crystal; symmetry; system; theory; remark; substitution energy E_sub [eV]
TaSe2; P-6m2; Mg substituting for Ta (site 3 of 3), 1 in 16; rev-vdW-DF2; doubtful: it includes the strain energy of another functional's geometry; 1.8
beta-Ti3Au; -; point defect In_Ti, site fraction 1/24; DFT-r2SCAN; -; 0.7
cinnabar (mercuric sulfide); P3221; point defect Ge_S, site fraction 1/12; r2SCAN+D3(BJ); -; 2.2
BaCaCdAs2; Cmc21; point defect K_Ba, site fraction 1/6; DFT-PBEsol; -; 1.9
NaAgIn2Te4; I-42m; Ge substituting for In, 1 in 8; DFT-HSE06; doubtful: it includes the strain energy of another functional's geometry; 1.6
Ta8Ag; I4/mmm; point defect In_Ag, site fraction 1/5; N12; doubtful: it includes the strain energy of another functional's geometry; -0.6
montebrasite (LiHAlPO5); -; point defect Sn_P, site fraction 1/4; PET-OMat-S (machine-learned potential); -; 6.5
melilite-type Ba2CuGe2O7; -; point defect P_O (next to 2 Ge), site fraction 1/28; DFT-HSE06; doubtful: it includes the strain energy of another functional's geometry; 6.0